Simulation summary

According to r²SCAN, AlInSe3 (Cmc2_1) has a r2SCAN electronic dielectric constant of 6.98.
According to r2SCAN+rVV10, Li3Se4 (P1) has a compression modulus of 27 GPa.
According to r²SCAN, the (10-11) face of BBiCu2S4 (P3_121) has a surface energy γ of 0.32 J m-2.
At the r2SCAN+rVV10 level, CsPbAs (P63mc) shows a ρ of 6.19 g/cm3, an energy above the convex hull of competing phases of 20 meV per atom and an energy of cohesion of 2.79 eV per atom.
According to r2SCAN+U, Ni9O14 (P-1) has a magnetization M of 0.00 μ_B/atom.
At the r²SCAN level, Y6Ni2Rh (Immm) shows a heat of formation of -0.36 eV per atom.
According to r²SCAN, MgPb3S4 (I-43m) has a magnetization M of 0.00 μ_B/atom.
At the HSE level, PdPt7S8 (P-4) shows a volume per atom of 17.1 A^3/atom.